Calculated properties

Fe$_{3}$Ni$_{2}$Au$_{3}$ in P2/m, No. 10 by PBEsol (remark: doubtful: it includes the strain energy of another functional's geometry) => alloy formation enthalpy from the P2/m parent compounds Fe$_{3}$Ni$_{5}$ and Fe$_{3}$Au$_{5}$ 32.54 meV per atom
Fe$_{3}$NiAu$_{4}$ in P2/m, No. 10 by EAM (force field) (remark: doubtful: the cell and its end members may not have kept one structure) => alloy formation enthalpy from the P2/m parent compounds Fe$_{3}$Ni$_{5}$ and Fe$_{3}$Au$_{5}$ -37.60 meV per atom